When monoclinic NbVW2 [#8] is calculated with DFT (PBE), the mass density is 13.35 g/cm³, the average nearest-neighbour interatomic distance is 2.701 Å, the cell length a is 10.51 Å, the lattice parameter b is 8.953 Å, the c is 6.927 Å and the interaxial angle β in the conventional cell is 128.7 °.